{"compound": "GaN", "system": "Cd-for-Ga substitution complexed with a F interstitial defect, charge -1, spin 1/2, about C1 symmetry, nucleus: Ga with 4 N at 1.96 to 2.02 Å and 1 F at 1.99 Å, 2.02 Å from the atom with the most spin", "method": "HSE06", "remark": "the isotropic part lacks core polarization", "A_iso(⁶⁹Ga) [MHz]": -62.0, "axial hyperfine coupling constant b of ⁶⁹Ga (with A∥ = a + 2b) [MHz]": -1.51}